SiH4 adsorbed on Ge(100)-(2×1), with one Cl on each dimer atom, coverage 0.78 per nm², intact by RPA+rSE@PBEsol//r2SCAN+rVV10 (remark: not checked against measurements) → adsorption energy, defined as E(adsorbate/surface) − E(surface) − E(free adsorbate) -0.15 eV